Q: What does PET-OMat-S (machine-learned potential) give for scheelite thulium vanadate?
A: The elastic constant C44 is 56.22 GPa, the Poisson's ratio (Hill average) is 0.322, the longitudinal speed of sound in a polycrystal is 5.856 km/s, the transverse speed of sound in a polycrystal is 3.000 km/s and the elastic Debye temperature is 439.6 K.

Task: estimate the EV93 result for a sheet of ScSeCl (space group Pmmn) (3 layers).
Answer: mean electron mass 1.29 m_e

Q: What does HSE06 give for the (010) facet of ordered Sn0.5Ge0.5Te (space group Cm, no. 8) (film 4.3 angstroms in thickness)?
A: The ionization energy is 4.70 eV.

Task: estimate the LAK result for Sb substituting for Zn (site 2 of 2) in HZn2PO5 (space group P-1) (12.5% Sb).
Answer: net spin moment of the cell 1 μB and largest spin moment on one atom 0.351 μB